According to DFT-r2SCAN, a Ta-on-Zr substitution in B6 Hf1 Zr2 (space group No. 191) (1 in 12) has a DOS near EF (about ±0.4 eV) of 0.114 states/eV per atom. According to DFT-HSE06, an As-on-Si substitution in La1 Mg2 Si2 (space group No. 139) (10% As) has a DOS near EF (about ±0.4 eV) of 0.337 states/eV per atom. At the HSE06+D3 level, a 2D form of Bi1 Br4 Te2 (space group No. 2) (1 layer) shows an ionization energy of 7.20 eV. According to DFT-HSE06, Al2 Au1 Ba1 Ge1(100) (space group No. 107) (6.6 Å film) has a calculated bandgap of 0.00 eV. According to DFT-PBEsol, Fe1 Pt3(100) (space group No. 139) (7.7 Å film) has a magnetization M of 1.01 μB per atom. At the DFT (LDA) level, a 2D form of At2 Pb1 (space group No. 166) (1 layer) shows an ionization energy of 6.19 eV. At the DFT-r2SCAN level, Cr2 Ga1 N1 (space group No. 160) shows a DOS near EF (about ±0.2 eV) of 0.490 states/eV per atom, a Fermi-surface average of vF of 2.815 10⁵ m/s and a near-EF spin polarization of 14.68 %. At the B3PW91 level, a S-on-F substitution in F8 Sr1 Y2 (space group No. 123) (1 in 24) shows a calculated maximum bandgap in the neighbourhood of the Fermi energy of 3.726 eV, a calculated E_LUMO − E_HOMO of 2.811 eV, a total spin magnetic moment of the cell of 1 μB and a largest on-site spin moment of 0.537 μB.